compound  symmetry  system  method  calculated E_gap [eV]
BiSbSeTe2 (010) surface  Cm, #8  4.2 Å thin film  HSE06@PBE  1.8